According to HSE06@PBE, the (001) surface plane of ordered Hf0.5Zr0.5O2 (space group P21) (10.6 Å thick film) has a calculated Eg (direct) of 4.131 eV.
At the PET-OMAD-S (machine-learned potential) level, MoReS4 (space group Pm) (remark: doubtful: it includes the strain energy of another functional's geometry) shows a ΔEf of -0.68 eV per atom.
At the DFT-PBE level, the (11-20) surface plane of CNb2 (space group P-3m1) (6.3 Å thick film) shows a calculated E_gap of 0.00 eV. When bulk NbC0.5 (alloy, orthorhombic) is measured, the band gap is 0 eV (a metal, no gap).
At the DFT-PBE level, Al3Ga2InSb6 (space group C2) shows a mean atomic volume of 31.1 A^3/atom.